Calculated properties

- NaNi2AlO6 (sodium nickel aluminum oxide) (#15): r²SCAN+rVV10 magnetic moment 0.0 μB per atom
- Ca5Y4O11 (calcium yttrium oxide) (#12): r²SCAN mean atomic volume 14 Å^3/atom